Calculated properties

At the HSE06 + SOC level, n-type conduction in BaAg₂S₂ (P3̄m1) shows a largest ratio of power factor to scattering time at 300 K of 1.9 ×10¹⁰ W/(m K² s), a largest ratio of power factor to scattering time at 600 K of 5.1 ×10¹⁰ W/(m K² s) and a largest ratio of power factor to scattering time at 900 K of 9.2 ×10¹⁰ W/(m K² s).